Calculated properties

Calculations on GaZnPt2 (P4/mmm, No. 123) with DFT-r2SCAN yield a volume-normalized absorption cross section of a small nanosphere in water (400–700 nm) of 18 μm²/μm³ and a volume-normalized absorption cross section of a small nanosphere in water (700–1350 nm) of 6.6 μm²/μm³. With DFT-r2SCAN, we obtain for RuTiSi (Ima2, No. 46) a g(EF) of 0.31 per eV per atom.